According to DFT-r2SCAN, La3Ag2In9 (space group Immm, orthorhombic) has a plasma frequency of 3.41 eV, a rms Fermi velocity of 4.88 ×10⁵ m/s, a resistivity times mean free path of 23.1 ×10⁻¹⁶ Ω m², a lowest plasma frequency of 2.70 eV, a highest plasma frequency of 3.80 eV and a resistivity times mean free path along best axis of 18.6 ×10⁻¹⁶ Ω m².
At the r2SCAN+rVV10 level, Mg3Te2Se (space group Cc, monoclinic) shows a mean Bader charge (Mg) of 1.62 e, a mean Bader charge (Te) of -1.60 e and a mean Bader charge (Se) of -1.66 e.
At the DFT-r2SCAN level, Sc6Pd5Ga (space group Cmmm) shows an absorption of a small sphere in water (400 to 700 nm) of 28 μm²/μm³ and an absorption of a small sphere in water (700 to 1350 nm) of 7.4 μm²/μm³.
At the r2SCAN+rVV10 level, NbNiTe5 (space group Cmcm, orthorhombic) shows an elastic constant (C44) of 3.7 GPa, an elastic constant (C55) of 39.6 GPa and an elastic constant (C66) of 11.7 GPa.